Simulation summary

Task: estimate the DFT-PBEsol result for MgCdHg4Zn2Te8 [Cm].
Answer: formation energy -0.30 eV atom⁻¹

Q: What does DFT (r2SCAN) give for C4H9NO4Se [Pc] (at 4 GPa)?
A: The calculated band gap Eg is 3.91 eV.

Task: estimate the DFT (r2SCAN) result for Fe3Ni [Immm] (at 2 GPa).
Answer: net magnetic moment μ 2.25 μB/atom

Task: estimate the PET-OMat-S (machine-learned potential) result for Fe7Ni2 [P-3m1] (+2.4% biaxial strain in the (0001) plane).
Answer: strain energy per atom 13.74 meV atom⁻¹ and ⟨σ∥⟩ (tension positive) 7.726 GPa

Task: estimate the DFT (r2SCAN) result for CaZnSb2 [I4/mmm].
Answer: compression modulus 44 GPa

Q: What does hybrid DFT (HSE06) give for CuGe2As3 [Cc]?
A: The calculated band gap Eg is 0.16 eV.

Q: What does DFT (r2SCAN) give for Ag3TeSe4 [Cmmm] (-1% uniaxial strain along [001]) (remark: doubtful)?
A: The density of states N(E) averaged over approximately EF ± 0.4 eV is 0.439 states/eV per atom.

Task: estimate the LAK result for BaGa2Al2O7 [R32] (remark: doubtful).
Answer: directional harmonic mean hole mass ⟨1/mh*⟩⁻¹ 5.823 m0

Q: What does DFT (r2SCAN) give for K2ScInO4 [P-6m2] (+1% biaxial strain in the (0001) plane)?
A: The electron band mass is 0.50 m0.

Task: estimate the MACE-MPA-0 (machine-learned potential) result for U4Te3O4 [I4/mmm].
Answer: atomic volume 20.1 A^3/atom

Task: estimate the DFT-PBEsol result for Al2RuCu2 [I4/mmm].
Answer: formation energy -0.44 eV atom⁻¹

Task: estimate the PET-MAD-S 1.6 (machine-learned potential) result for K3BBi2 [C2/c].
Answer: compression modulus 13 GPa

Q: What does SCAN give for CdAlF5 [Immm] (remark: doubtful: it includes the strain energy of another functional's geometry)?
A: The formation energy is -3.26 eV atom⁻¹.

Task: estimate the DFT-PBEsol result for ZrPdCuIn [P-43m].
Answer: calculated band gap Eg 0.00 eV

Q: What does optB88-vdW give for PbSnS2 [Amm2] (+2% biaxial strain in the (001) plane, other dimensions held) (remark: doubtful: the k-points may have missed a band edge, or a crossing of bands)?
A: The electron band mass is 0.23 m0.

Task: estimate the hybrid DFT (HSE06) result for Ag2AsOF5 [Imm2].
Answer: electron band mass 0.55 m0